Calculated properties

Calculations on MgSe₂ (space group Pa3̄) (lattice fixed to that of MgTe₂) with PBEsol+SOC yield a calculated smallest valence-to-conduction band gap at the same k-point of 1.440 eV. With PET-OMat-S (machine-learned potential), we obtain for FePt2Zn (space group P4/mmm) a volume per atom of 14.3 A^3/atom. With r²SCAN, we obtain for Y₃CuSe₆ (space group P1̄) ([001] axis strained uniaxially by +2%) a longest Y–neighbour distance in the first coordination sphere of 3.026 angstrom and a mean lateral strain ε_lat of -0.637 %. With LDA (VWN), we obtain for MoCo₃Si₄ (space group R3) a N(E) within ~0.2 eV of EF of 0.738 states/eV per atom. With GW (G0W0 from r²SCAN), we obtain for C2H4N2S2 (space group P21/c) (at 1 GPa) a calculated smallest valence-to-conduction band gap at the same k-point of 4.101 eV. Calculations on CdZnSe2 (space group P3m1) (-3.6% biaxial strain in the (0001) plane) with PBEsol+D3(BJ) yield a strain energy of 21.40 meV per atom and a direction-averaged in-plane stress σip (positive for tension) of -3.947 GPa. Calculations on W₂ReS₄Se₂ (space group Cm) with BEEF-vdW yield a N(E) within ~0.2 eV of EF of 0.535 states/eV per atom. With HSE06@PBE, we obtain for MgS (space group P63mc) a calculated bandgap energy of 4.50 eV. With PBEsol, we obtain for Sr₄CuAuAs₂ (space group P4/mmm) a Hill-averaged shear modulus GH of 29.27 GPa, an E_VRH of 72.30 GPa, a C11 of 83.09 GPa, a C12 of 34.02 GPa, a C13 of 20.00 GPa and a C33 of 95.17 GPa. With HSE06, we obtain for La₄Bi₃Te (space group Fmmm) a calculated bandgap energy of 0.00 eV. With r²SCAN, we obtain for CoPt₅Cu₄ (space group P4/mmm) a formation enthalpy of -0.16 eV/atom. With PBEsol, we obtain for Sc₂Ni₆B (space group Fm3̄m) a formation enthalpy of -0.53 eV/atom. Calculations on Ge₅Te₇ (space group C2/m) (lattice fixed to that of Ge₅Se₇) with PBEsol (remark: doubtful) yield a N(E) within ~0.4 eV of EF of 0.465 states/eV per atom. With PBEsol+DMFT, we obtain for Dy₂CuO₄ (space group I4/mmm) a maximum dynamically screened moment of a d shell in the paramagnetic state of 0.232 μ_B, a max. d-shell μ_inst of 0.797 μ_B and a quasiparticle mass enhancement of 2.065. With r²SCAN, we obtain for Cu2ZnO4 (space group I41/a) (remark: doubtful) a hole conductivity effective mass (directional harmonic mean) of 3.802 m_e. Calculations on Mn₂AlZn (space group P4/mmm) with AM05 yield a net magnetization of 1.27 μ_B/atom.